Calculations on K₂RuO₃ (P6₃/m, hexagonal) with HSE06 yield a computed VBM–CBM gap of 3.4 eV.
Calculations on Sc₄RhAg₃ (P4/mmm, tetragonal) with r²SCAN yield a λ_dip (reflectance) of 490 nm and a reflectivity at the dip of 32 %.
With r²SCAN+rVV10, we obtain for C₄H₆O₇Sr (P2₁, monoclinic) a CBM effective mass of 7.90 m_0.
With r²SCAN+rVV10 shifted to the HSE06 gap, we obtain for AcTeF (P6̄m2, hexagonal) an index of refraction at 589 nm for light polarized perpendicular to the c-axis of 2.58 and a refractive index nc at 589 nm of 2.78.
Calculations on C₁₄H₂₂CoN₄O₁₂ (P1̄, triclinic) with r²SCAN+rVV10 yield a magnetic moment of 0.1 μB/atom.
With r²SCAN+rVV10, we obtain for C₂H₈Br₃CdN (P2₁/c, monoclinic) a conduction-band density-of-states effective mass of 0.74 m_0, an effective density of states in the conduction band at 300 K of 1.6e+19 per cm³, an energy difference between the first and second conduction bands of 0.10 eV, a mh* of 4.9 m_0, a mdh* of 5.1 m_0 and a valence band effective density of states Nv at 300 K of 2.9e+20 per cm³.
With r²SCAN+rVV10, we obtain for CrSiS3 (R-3) a conduction-band effective mass parallel to the ab plane of 1.1 m_0 and an effective electron mass in the c direction of 4.9 m_0.
With r²SCAN+rVV10, we obtain for C₆H₉N₃O₅S (Cc, monoclinic) a CBM effective mass of 12.00 m_0.
Calculations on TiRuPtGa (I4̄m2, tetragonal) with r²SCAN yield an ε″ (interband, 0.5 eV) of 2.3, an ε″ (interband, 0.75 eV) of 4.5, an ε″ (interband, 1 eV) of 9.9, an ε″ (interband, 1.25 eV) of 15, an ε″ (interband, 1.5 eV) of 16 and an ε″ (interband, 2 eV) of 24.
Calculations on Nb₄MoRu₃ (Pmmm, orthorhombic) with r²SCAN yield an ε″ (interband, 0.5 eV) of 92, an ε″ (interband, 0.75 eV) of 56, an ε″ (interband, 1 eV) of 40, an ε″ (interband, 1.25 eV) of 33, an ε″ (interband, 1.5 eV) of 33 and an ε″ (interband, 2 eV) of 42.
Calculations on Sr₂In₂Bi₃ (C2/m, monoclinic) with r²SCAN+rVV10 yield a (ρλ)_max (worst transport axis) of 229 ×10⁻¹⁶ Ω m².
With r²SCAN, we obtain for Ca₂PdIn₈ (P4/mmm, tetragonal) a dNN(Pd–In) of 2.80 Å, a NN In–In separation of 3.03 Å and a dNN(Ca–In) of 3.25 Å.
Calculations on KNa₂GaI₄ (P2/m, monoclinic) with r²SCAN+rVV10 yield a Bader partial charge averaged over K sites of 0.81 e, a Bader partial charge averaged over Na sites of 0.87 e, a Bader partial charge averaged over Ga sites of 0.57 e and a Bader partial charge averaged over I sites of -0.78 e.
Calculations on Sr₂Rh₂CuGe₃ (Amm2, orthorhombic) with r²SCAN yield a bare intraband plasma frequency ħω_p of 3.17 eV, a lowest principal unscreened plasma frequency of 2.86 eV, an energy of the lowest-lying plasmon of 13.78 eV, a LSPR quality factor −ε′/ε″ (λ = 633 nm) of 0.04, a solar absorptivity of the opaque material of 49 % and a visible light transmittance of a 10 nm film of 34 %.
With r²SCAN, we obtain for Sr₃Ga₄Al₇ (C2/m, monoclinic) a number of 4s electrons per gallium atom in filled states of 1.2, a normalized first moment of the occupied Ga 4s projected density of states about EF of -6.59 eV, a number of 4p electrons per gallium atom in filled states of 2.5, a normalized first moment of the occupied Ga 4p projected density of states about EF of -2.93 eV, a number of 3p electrons per aluminum atom in filled states of 2.2 and a normalized first moment of the occupied Al 3p projected density of states about EF of -3.30 eV.
Calculations on SrCaPd₂As₂ (P3̄m1, trigonal) with r²SCAN yield a (ρλ)_max (worst transport axis) of 60.8 ×10⁻¹⁶ Ω m².
With r²SCAN+rVV10, we obtain for Sc2BiTe (R3m) a V/N of 26 Å3/atom.
With r²SCAN, we obtain for Na₄CuTeO₆ (C2/c, monoclinic) a dNN(Te–O) of 1.89 Å, a dNN(Cu–O) of 1.97 Å and a dNN(Na–O) of 2.22 Å.
Calculations on TeS₂O₈ (C2/m, monoclinic) with r²SCAN+rVV10 yield a number of 5s electrons per tellurium atom in filled states of 1.8, an occupied Te 5s band center relative to the valence band maximum of -8.85 eV, a number of 5p electrons per tellurium atom in filled states of 1.7, an occupied Te 5p band center relative to the valence band maximum of -5.74 eV, a number of 3p electrons per sulfur atom in filled states of 1.2 and an occupied S 3p band center relative to the valence band maximum of -6.21 eV.
Calculations on Ba₂ZnBiSb (Cmc2₁, orthorhombic) with r²SCAN+rVV10 yield an enthalpy of formation of -0.9 eV per atom.
With r²SCAN, we obtain for Cs₂PaTe₃O₁₂ (R3̄m, rhombohedral) a number of 5s electrons per tellurium atom in filled states of 0.8, a normalized first moment of the occupied Te 5s projected density of states about EF of -11.06 eV, a number of 5p electrons per tellurium atom in filled states of 1.2, a normalized first moment of the occupied Te 5p projected density of states about EF of -7.78 eV, a number of 2p electrons per oxygen atom in filled states of 4.8 and a normalized first moment of the occupied O 2p projected density of states about EF of -4.56 eV.
With r²SCAN, we obtain for MnCoAlB₂ (Amm2, orthorhombic) a D(EF) of 0.46 per eV per atom.
With r²SCAN+U+rVV10, we obtain for NiPdCl6 (P-31c) an average Bader volume per Ni atom of 10.0 Å^3, an average Bader volume per Pd atom of 12.5 Å^3 and an average Bader volume per Cl atom of 25.4 Å^3.
With r²SCAN+U, we obtain for Y₂NiCoO₆ (R3̄, rhombohedral) a magnetic moment of 0.3 μB/atom.